DFT results

PET-OMat-S (machine-learned potential) run on GeHf5N8 in I-4, #82, +2% isotropic strain within the (001) plane finished: total energy per atom referenced to zero strain = 8.251 meV/atom, mean in-plane stress (negative in compression) = 4.947 GPa
PET-OMat-S (machine-learned potential) run on RuPb2TaO6 in Fm-3m, -3% biaxial strain in the (111) plane finished: total energy per atom referenced to zero strain = 17.30 meV/atom, mean in-plane stress (negative in compression) = -7.259 GPa
PET-MAD-S 1.6 (machine-learned potential) run on N2SSeSn in I-4m2, #119, uniaxial strain ∥ [110]: -1% finished: total energy per atom referenced to zero strain = 0.914 meV/atom, applied uniaxial stress (σ > 0 for tension) = -1.688 GPa
GFN1-xTB (tight binding) run on SC16 gallium arsenide in Pa-3, #205, -3% isotropic strain within the (111) plane finished: total energy per atom referenced to zero strain = 15.01 meV/atom, mean in-plane stress (negative in compression) = -3.765 GPa
rev-vdW-DF2 run on AuO2F6 in P-1, +1.5% biaxial strain in the (001) plane finished: total energy per atom referenced to zero strain = 0.000 meV/atom, mean in-plane stress (negative in compression) = 0.458 GPa
PET-OMat-S (machine-learned potential) run on MoWRu4Co2 in P-6m2, -2% biaxial strain in the (0001) plane finished: total energy per atom referenced to zero strain = 15.47 meV/atom, mean in-plane stress (negative in compression) = -9.693 GPa
DFT (PBEsol) run on ClNa2O8P in P3, #143, uniaxial strain ∥ [0001]: -1.5% finished: total energy per atom referenced to zero strain = 0.070 meV/atom, applied uniaxial stress (σ > 0 for tension) = -0.092 GPa
PET-MAD-S 1.6 (machine-learned potential) run on AlN4Sc3 in P21/m, #11, under biaxial strain of -3.6% in the (001) plane, other dimensions fixed finished: total energy per atom referenced to zero strain = 50.77 meV/atom, mean in-plane stress (negative in compression) = -23.23 GPa
vdW-DF-cx run on rhombohedral BaTiO3 in R3m, -0.5% uniaxial strain along [0001] finished: total energy per atom referenced to zero strain = 0.237 meV/atom, applied uniaxial stress (σ > 0 for tension) = -1.268 GPa
DFT (LDA) run on hexagonal boron nitride, under biaxial strain of -2.25% in the (0001) plane, other dimensions fixed finished: total energy per atom referenced to zero strain = 33.57 meV/atom, mean in-plane stress (negative in compression) = -28.48 GPa
DFT (PBE) run on YSc4N5 in C2/m, -1.5% biaxial strain in the (010) plane finished: total energy per atom referenced to zero strain = 7.753 meV/atom, mean in-plane stress (negative in compression) = -6.748 GPa
DFT (PBE) run on SrSnO3 (strontium stannate) in Imma, #74, -1.5% isotropic strain within the (001) plane finished: total energy per atom referenced to zero strain = 5.369 meV/atom, mean in-plane stress (negative in compression) = -4.117 GPa
PET-MAD-S 1.6 (machine-learned potential) run on Ge3N8Si3 in Imm2, #44, -0.75% isotropic strain within the (001) plane finished: total energy per atom referenced to zero strain = 1.625 meV/atom, mean in-plane stress (negative in compression) = -3.885 GPa
PET-OMat-S (machine-learned potential) run on cubic tungsten trioxide, under biaxial strain of +1.6% in the (110) plane, other dimensions fixed finished: total energy per atom referenced to zero strain = 11.77 meV/atom, mean in-plane stress (negative in compression) = 7.979 GPa
SevenNet-l3i5 (machine-learned potential) run on Co5Ge6HfNi in Cmm2, #35, +2.25% uniaxial deformation along [100], cell otherwise fixed finished: total energy per atom referenced to zero strain = 4.477 meV/atom, applied uniaxial stress (σ > 0 for tension) = 4.700 GPa
MACE-MPA-0 (machine-learned potential) run on tetragonal perovskite strontium zirconate, +1.6% uniaxial deformation along [001], cell otherwise fixed finished: total energy per atom referenced to zero strain = 3.689 meV/atom, applied uniaxial stress (σ > 0 for tension) = 4.974 GPa